Calculated properties

With HSE06+D3(BJ)//r2SCAN+rVV10, we obtain for Sb_6 on clean GaAs(110) (lowest form found, unreacted with the surface) (remark: the same calculation in r2SCAN+rVV10 missed its lab check) an Eb/n relative to isolated adatoms (positive = attractive) of 1.02 eV, a cluster binding energy per atom with respect to atoms in vacuum (> 0 if bound) of 3.10 eV and a fragmentation energy into adsorbed clusters of 4 and 2 atoms of 1.36 eV.
Calculations on the antipolar Pbca phase of ZrO₂ with La substituted on 6.25% of the cation sites and 1.56% of the O sites vacant for charge compensation (clamped to the polar phase's (001) plane at -1% biaxial strain, in its own lowest orientation, one quasi-random Zr30La2O63 cell) with LDA (remark: not checked against measurements) yield a shortest lattice parameter of the pseudocubic cell of 4.991 Å, an intermediate edge length of the pseudocubic cell of 5.102 Å and a longest pseudocubic lattice constant of 5.187 Å.
Calculations on a Lu(Hf)-W(Hf) pair in monoclinic HfO₂ (P2₁/c) (charge -1, spin 1, about C1 symmetry, nucleus: Hf with 7 O at 2.04 to 2.24 Å, 3.41 Å from the atom with the most spin) with DD-PBE0 on HSE06 geometries yield a spin-up minus spin-down electron count in the atom's Voronoi cell of 0.006 electrons.
Calculations on a surface Cu atom (bonded to 7 Cu, and to Si of the adsorbate; level with the adsorbate-free surface's top heavy atom) beside the adsorbed product of the step SiH4 → SiH3* + H* on adsorbate-free Cu (110) facet (coverage 0.93 per nm²) with r2SCAN+rVV10 (remark: the product may have lower forms) yield a minimum bond distance r_min(Cu–Cu) of 2.45 Å, a longest Cu-Cu bond distance of 2.55 Å and a d(Cu–Si_ads) of 2.67 Å.
With DD-PBE0 on HSE06 geometries, we obtain for a Ge(Y)-Hᵢ pair in bixbyite Y₂O₃ (charge -1, spin 1/2, on the Y site with 6 O at a mean 2.28 Å, about C1 symmetry, nucleus: O with 3 Y at 2.17 to 2.24 Å, 3.18 Å from the atom with the most spin) (remark: this charge is never the stable one) a Fermi contact hyperfine coupling a_iso of ¹⁷O of -9.88 MHz, an electron–nuclear dipolar coupling constant T for ¹⁷O (A∥ = A_iso + 2T) of -2.72 MHz, a ¹⁷O quadrupolar coupling constant CQ of 0.78 MHz and a spin-up minus spin-down electron count in the atom's Voronoi cell of 0.020 electrons.
With r²SCAN, we obtain for an O atom (bonded to 3 Ga; 3.73 Å from the defect) at an O vacancy with one H 3.2 Å away (charge -1; as H on metal; the missing O was bonded to 3 Ga; the metals nearest to the vacant site are Ga at 1.6 Å, In at 1.8 Å, Ga at 2.1 Å, Ga at 3.1 Å and Ga at 3.4 Å) in amorphous InGaO_x (In/Ga = 1/5) (remark: not checked against measurements; a learned potential made the glass; metals trap two of the electrons, and in HSE06 such forms are almost never as stable as charge +1; without the cell's charged background, about 0.2 eV higher per unit of positive charge; with the core hole its sign may differ) an O 1s XPS binding energy shift (initial-state approximation) referenced to the mean of all O sites in the defect-free film of 0.82 eV and a ΔEB(O 1s, initial state) with respect to the same site in the defect-free cell of 0.17 eV.
With ωB97M-V//ωB97X-D3(BJ), we obtain for the gas-phase dissociative ionization e⁻ + SiCl3(hmds) → SiCl2(hmds)⁺ (rearranged) + Cl + 2 e⁻ (hmds: bis(trimethylsilyl)amido) (remark: not checked against measurements) a thermodynamic threshold (T = 0 K) of 10.16 eV.
With r²SCAN, we obtain for an O atom (bonded to 1 Ga and 3 Zn; 2.89 Å from the defect) at interstitial H (charge -1; as H on metal; nearest metals Zn at 1.6 Å, Zn at 2.0 Å, Zn at 3.2 Å, Ga at 3.2 Å and Zn at 3.5 Å) in amorphous Ga-Zn oxide (Ga:Zn = 1:1) (remark: such values missed their lab check; a learned potential made the glass; usually not the lowest form at this charge; the sign means little, as η is near 1) a ¹⁷O NMR quadrupolar coupling parameter C_Q of -2.37 MHz and an electric field gradient asymmetry parameter of 0.94.
With HSE06, we obtain for a Ti(Zr)-Fᵢ pair in m-ZrO₂ (in its lowest form at each charge) (remark: not checked against measurements) a defect relaxation volume in charge state -1 at EF = E_VBM of -3.4 Å³, a relaxation volume ΔV_rel of the -1 charge state, Fermi energy at the conduction band edge of -2.9 Å³, a gradient of formation energy against tensile biaxial strain, (001) plane, charge -1, p-type limit (EF at VBM) of 66 meV/% and a slope of defect formation energy vs. tensile strain, uniaxial stress along [100], charge -1, Fermi level at the valence band edge of 45 meV/%.
Calculations on tetragonal (P42/nmc) Hf0.5Zr0.5O2 with Eu on 12.5% of the cation sites and compensating vacancies on 3.12% of the O sites (stress-free, one quasi-random Hf14Zr14Eu4O62 cell) with LDA (remark: not checked against measurements; the tetragonal cell is distorted, and is tetragonal only on average; nearer to cubic than to tetragonal) yield a shortest lattice parameter of the pseudocubic cell of 5.077 Å, an intermediate edge length of the pseudocubic cell of 5.087 Å and a longest pseudocubic lattice constant of 5.089 Å.
Calculations on chromium hopping between interstitial positions in Ti₂CN (I4₁/amd) (an ordered alloy) with optB86b-vdW on r2SCAN geometries (remark: not checked against measurements) yield a migration barrier Em (∥ [100]) of 0.56 eV, a barrier to long-range 3D migration of 0.99 eV and a solution energy at the highest saddle point, relative to bulk Cr of 7.45 eV.
With HSE06, we obtain for freestanding 1T-ZrS₂ monolayer with one In adatom (remark: such sites, shapes and spins missed their lab check) a μ_spin, net, at charge +2 of 1 μB, a d_min(In–S) in charge state +2 of 2.61 Å, a perpendicular height of the In atom above the sheet's outermost atomic plane for q = +2 of 1.63 Å, a Bader charge of the In atom in charge state +2 of 1.08 e, a μ_spin, net, at charge +1 of 0.0 μB and a d_min(In–S) in charge state +1 of 2.98 Å.
With rev-vdW-DF2, we obtain for Si₂H₆ on Br-precovered Mo(110) (3.6 Br/nm²) (1.12 nm² cell) (remark: this method missed its lab check on clean surfaces; an adsorbate has partly split; it may split as it lands) an E_ads (negative if bound) of -3.82 eV.
Calculations on an O atom (bonded to 4 In; 3.18 Å from the defect) at an O vacancy holding two H (charge +2; as one H on metal and a hydroxyl; the missing O was bonded to 3 In; nearest metals In at 2.1 Å, In at 2.1 Å, In at 2.2 Å, In at 3.0 Å and In at 3.5 Å) in amorphous phase of In-Ga-Zn-O with 4:1:1 cation stoichiometry with HSE06 on r2SCAN geometries (remark: such values missed their lab check; a learned potential made the glass; the structure isn't a minimum in HSE06) yield a ¹⁷O NMR quadrupolar coupling parameter C_Q of 1.72 MHz.
Calculations on the aqueous cleavage of the Ge-O bond of Ge(OH)3-OSiH3 (a cluster model of SiGe's oxide) by acid hydrolysis with H3O⁺ (6 further explicit waters, etchant at 1 mol/L, associative path) with ωB97M-V/C-PCM//B3LYP-D4 (remark: this method missed its lab check; probably too high, as the hydronium must stay beside the bond) yield a G_rel of the reactant complex (RC) at 25 °C, with the infinitely separated reactants set to zero of 24.5 kJ/mol, a Gibbs energy of activation Δ‡G for TS1 measured from the isolated reactants (formation of the Ge-O bond, 25 °C) of 39.7 kJ/mol, a Gibbs free energy of the first intermediate (adduct) relative to the separated reactants at 25 °C of 46.0 kJ/mol, a second-intermediate free energy referenced to the free reactants (adduct, 25 °C) of 44.0 kJ/mol, a G(TS3) − G(separated reactants) at 25 °C for Ge–O bond breaking with 2 H transfers of 49.3 kJ/mol and a relative free energy of the product complex (PC) at 25 °C, with the sum of the isolated reactants set to zero of 34.7 kJ/mol.
With DD-r2SCAN, we obtain for a Be(Al)-Si(Al) pair in w-AlN (in its lowest form at each charge) (remark: its two charges lie on unlike sites or axes; not checked against measurements) a (+/0) defect level above the top of the valence band of 0.98 eV, a d(ET − EV)/dp, +1/0 level of -17 meV/GPa and a ∂(E_CBM − ε(+1/0))/∂P of 61 meV/GPa.
Calculations on a 6-atom Sn cluster adsorbed on H-passivated Si(100)-2×1, one H bonded to every dimer atom (lowest flat-lying form) with r2SCAN+rVV10 yield a shortest Sn-Sn distance in the cluster of 2.80 Å, a shortest interatomic distance to H in the surface of 2.60 Å, a net Bader charge of the cluster of 0.13 e, a Σm_Hirshfeld over the cluster atoms (spin only) of 1.9 μB and a cluster/support interaction energy with the isolated cluster kept at its adsorbed geometry (positive for attraction) of 0.67 eV.
With r2SCAN+rVV10//rev-vdW-DF2, we obtain for SiH3N(CH3)2 adsorbed on Si-terminated MnP-type RhSi(011) (axes b < a < c) precovered with 7.6 Cl per nm² (1.58 nm² cell) (remark: the same calculation in rev-vdW-DF2 missed its lab check on clean surfaces; the layer rearranges into a higher form than its reference, and a lower one may exist; an adsorbed state may be short-lived; it may split as it lands) an adsorption energy difference from the bare surface (positive if weaker) of 0.85 eV.
Calculations on OH⁻-induced splitting of the Hf–N bond in the oxidized hafnium nitride surface model Hf(OH)₃-NHHf(OH)₃ under aqueous conditions (3 further explicit waters, etchant at 1 mol/L, hydrolysis) with ωB97M-V/SMD//B3LYP-D4 (remark: this method missed its lab check; the change with temperature is unreliable; the metal has fewer neighbors than in many solids, so may react far more easily than its film; the metal may hold too few waters; ωB97M-V's barriers on metals are below measured ones; forms with a further bridge, which can be much lower, were left out) yield an activation free energy at 80 °C (largest rise from the reactants or any earlier minimum) of 60.9 kJ/mol and a log10 of the Eyring rate constant per bond (s⁻¹) at 80 °C and 1 M etchant of 3.9.
Calculations on 2H-MoS₂ (P63/mmc) substitutionally doped with ruthenium to 7.7×10²⁰ cm⁻³ (4.17% of the molybdenum sites) (bulk layered crystal, periodic array of neutral dopants, at the undoped r2SCAN+rVV10 lattice, site symmetry mm2, no spin-orbit coupling) with r2SCAN on r2SCAN+rVV10 geometries (remark: not checked against measurements; another form is close in energy, and other methods may prefer it; the valence band edge is ill-defined) yield a theoretical lowest in-gap impurity band centre, E − E_VBM of 0.26 eV, a theoretical bottom of the lowest impurity band in the gap, above the valence band edge of 0.17 eV, a theoretical top of the lowest impurity band in the band gap, measured from the valence band maximum of 0.33 eV, a lowest in-gap IB filling of 100 %, a share on Ru of the lowest impurity band in the gap of 22 % and a ruthenium-neighbour weight of the lowest impurity band in the gap of 12 %.
Calculations on the reaction HfCpCl* → HfCl* + (Cp)* on Si-terminated HfSi(210) (axes b < c < a) with harmonic transition-state theory on optB88-vdW//rev-vdW-DF2 (remark: the same calculation in rev-vdW-DF2 missed its lab check on barriers; a much lower path may exist) yield a log10 kf(200 °C) in s⁻¹ of -7.0, a log10 kf(300 °C) in s⁻¹ of -3.4, a log10 kf(400 °C) in s⁻¹ of -0.8 and a log10 of the backward rate constant in site⁻¹ s⁻¹ at 300 °C and unit coverages of 9.0.
Calculations on the point defect Os(Ti) in TiN (Fm-3m) (rich limits set by the pure elements or spontaneous vacancies, ignoring other compounds) with PBEsol on r2SCAN geometries (remark: not checked against measurements) yield an Os impurity formation energy in the Ti-rich limit, referenced to bulk Os of 4.78 eV and an Os impurity formation energy in the N-rich limit, referenced to bulk Os of 2.24 eV.
With r2SCAN+rVV10 with HSE06 band edges, we obtain for the point defect Mn(Al) in ordered In₀.₇₅Al₀.₂₅As (P-43m) (an ordered alloy, in the growth that favours it most, with chemical potentials relative to the elements of -1.04 eV for Mn and -1.22 eV for Al) (remark: the defect may not keep this charge in a larger cell; not checked against measurements) a ΔEf(q = +2) with the Fermi energy at the VBM of 1.72 eV and a ΔEf(q = +1) with the Fermi energy at the VBM of 1.37 eV.
Calculations on an O atom (bonded to 3 In and 1 Zn; to 2 In and 2 Zn without the defect; 2.80 Å from the defect) at an O vacancy holding one H (charge -1; as H on metal; the missing O was bonded to 2 In and 2 Zn; nearest metals Zn at 1.8 Å, In at 1.8 Å, Zn at 2.3 Å, In at 2.3 Å and Zn at 3.3 Å) in amorphous In-Zn oxide (In:Zn = 2:1) with r²SCAN (remark: such values missed their lab check; a learned potential made the glass; the structure isn't a minimum in HSE06; it may ionize in a larger cell; metals trap two of the electrons, and in HSE06 such forms are almost never as stable as charge +1) yield a ¹⁷O NMR quadrupolar coupling parameter C_Q of 3.19 MHz and an electric field gradient asymmetry parameter of 0.66.